First-principles data

- trigonal SnGe5Si2 (space group P3m1): PBE lattice constant a 4.099 Å, lattice constant c 13.44 Å
- fcc Ir, neutral H interstitial defect, 27-atom cell, from the pure elements: PBE (remark: doubtful) defect formation energy 1.06 eV
- ZrO2, (100) film, about 9 Å thick: LDA ionization potential 5.47 eV
- orthorhombic Zn4MgO5 (space group Imm2): PBEsol (remark: doubtful) static permittivity 9.1